Computed values

formula; space group; functional; atomic volume [Å³ per atom]
TiZnIn2; P4/mmm; SevenNet-l3i5 (machine-learned potential); 19.5